Calculated properties

## CsInBr2 in R-3m, No. 166
PBEsol results
V/N: 40.1 Å3/atom

## MgPbF6 in Fm-3m, No. 225
LDA results
calculated minimum direct band gap: 2.965 eV